DFT results

Calculations on cyclo[CCCCHCH]* → CCHCHCC* on Ru(10-15) with RPBE//rev-vdW-DF2 yield an activation barrier relative to the adsorbed reactant of 0.19 eV. With optB88-vdW//rev-vdW-DF2, we obtain for CH3CH* → CH2CH* + H* on Rh(111) (remark: the same calculation in rev-vdW-DF2 missed its lab check) an activation barrier relative to the adsorbed reactant of 0.56 eV.